crystal  symmetry  case  theory  remark  result
ZrHfN₂  P6̄m2  -  GGA-PBEsol  -  formation energy -1.9 eV per atom
Mn₃N₂  I4/mmm  -  OFR2  -  net magnetic moment 1.4 μB per atom
CuLi₂AsS₄  I4̄2m  -  HSE  -  mean electron effective mass 0.46 electron masses
perovskite MnTlF₃  -  uniaxial strain ε = -2% along [001]  B3PW91  -  calculated band gap 4.4 eV
SnZn₄Cu₅  P4/mmm  -  PET-OMAD-S (machine-learned potential)  -  elastic constant C11 112.6 GPa; elastic constant C12 116.5 GPa; elastic constant C13 96.88 GPa; elastic constant C33 122.0 GPa; elastic constant C44 -1.23 GPa
CoCu3In4  P4/mmm  -  MACE-MPA-0 (machine-learned potential)  doubtful: it relaxed to a cell whose proportions differ from the given one's by over 8%  shear modulus (Hill average) 10.80 GPa; Young's modulus (Hill average) 31.09 GPa; elastic constant C11 93.54 GPa; elastic constant C12 85.67 GPa; elastic constant C13 82.71 GPa; elastic constant C33 89.38 GPa
CrVO4  C2/m  -  r²SCAN  -  mean distance from the Cr site to its 6 nearest neighbours 1.942 Å
ScNaTe₂  P6₃/mmc  -  GGA-PBEsol  -  shear modulus (Hill average) 16.68 GPa; Young's modulus (Hill average) 43.25 GPa; elastic constant C11 68.09 GPa; elastic constant C12 21.49 GPa; elastic constant C13 20.43 GPa
C4H7BrINTe2  Cc  at 6 GPa  GGA-PBEsol  -  mean electron effective mass 1.34 electron masses
NaMoGa2F6  Fm-3m  -  GGA-PBEsol  -  largest spin moment on one atom 2.402 μB
Mg2Pb3S3Se2  Imm2  at 8 GPa  HSE  -  volume 22 Å³ per atom
Ni₆Co₂MnFe₃  Pm  -  GGA-PBEsol  -  formation energy 0.0 eV per atom
CClAs  I4mm  1.5 GPa  r2SCAN+D3(BJ)  -  volume 28 Å³ per atom
fergusonite LuNbO4  C2/c  +3% biaxial strain in the (001) plane  MACE-MPA-0 (machine-learned potential)  -  energy relative to the unstrained cell 10.85 meV/atom; mean in-plane stress, positive in tension 3.576 GPa
Al₂La  Fd3̄m  fixed GdAl₂ cell  GGA-PBEsol  -  mean distance to the nearest neighbour 2.928 Å; mean distance from the La site to its 16 nearest neighbours 3.283 Å
Co₈Ta  I4/mmm  FM state  r²SCAN  -  net magnetic moment 1.3 μB per atom